compound & space group & system & functional & result & experiment \\
\hline
ordered Ta$_{0.5}$Nb$_{0.5}$N & P-6m2, hexagonal & ion: Cu, by: interstitial & the learned potential PET-MAD (on structures that it relaxed and DFT didn't) & migration energy of interstitial copper from a machine-learned potential 3.05 eV; energy barrier for interstitial copper migration in three dimensions from a machine-learned interatomic potential 4.53 eV & - \\
CrMoCl$_{6}$ & R3, rhombohedral & - & r2SCAN+U & volume per atom 23.3 Å3/atom & - \\
LiHoPtSn & F-43m, cubic & - & DFT-PBE & crystallographic density D$_{x}$ 10.67 g/cm^3; ΔE vs. competing phases -28 meV atom⁻¹ & - \\
RaCl2 & P4/nmm & - & rev-vdW-DF2 & crystallographic density D$_{x}$ 5.19 g/cm^3; ΔE vs. competing phases 46 meV atom⁻¹ & RaCl2 (phase not stated): density = 4.91 g/cm³ (monoclinic) \\